Simulation summary

Crystal; Symmetry; System; expt.; Functional; Electron-phonon interaction constant lambda; Electron mean free path λ (300 K) [nm]
NiAl2 intermetallic; P21/m, #11; -; -; r2SCAN meta-GGA; 0.429; 7.534
VIr3 intermetallic; Pmmn, #59; -; -; DFT (PBEsol); 0.361; 6.651
ordered Sr0.5Ca0.5Cu; Amm2, #38; -; -; r2SCAN meta-GGA; 0.234; 12.45
TiAg2Al3 intermetallic; Pm, #6; fixed TiCu2Al3 cell; -; DFT (PBEsol); 0.228; 13.40
Y3Zr; Pmm2; -; -; DFT (PBEsol); 0.848; 1.684
W; -; +0.75% [110] uniaxial strain; unstrained W (Im-3m): electron–phonon coupling constant = 0.28 (bulk value); DFT (PBEsol); 0.300; 17.12
W3MoC4; Pmm2; -; -; r2SCAN meta-GGA; 0.165; 23.12
IrGa2 intermetallic; Immm, #71; fixed IrAl2 cell; -; DFT (PBEsol); 0.555; 7.644
Zr6InZn intermetallic; Pm-3, #200; -; -; r2SCAN meta-GGA; 0.217; 10.40
Zr2AuAg intermetallic; Pmmm, #47; -; -; r2SCAN meta-GGA; 0.906; 3.196
WRh2Cu intermetallic; Pmmm, #47; -; -; r2SCAN meta-GGA; 0.442; 8.257
TaAs; Immm; on the lattice of TaSi; -; DFT (PBEsol); 0.900; 3.076